a Si dangling bond (backed by two N and one O) with B in place of the Si near the interface of Si2N2O on Si(001), 3.4 Å into the amorphous Si2N2O from interface 2 by HSE06 (remark: one site in one model; not checked against measurements) -> passivation reaction energy (negative if exothermic) exchanging atoms with α-rhombohedral B and Si (Fermi level at mid-gap of Si) -0.30 eV
Si dangling bond (backed by two Si and one O) with B in place of the Si near the interface of SiO2 on Si0.75Ge0.25(001) strained to Si, in the Si0.75Ge0.25, 0.8 Å away from interface 2 by HISS (remark: one site in one model; not checked against measurements) -> passivation reaction energy (negative if exothermic) exchanging atoms with α-rhombohedral B and Si (Fermi level at mid-gap of Si0.75Ge0.25) -0.40 eV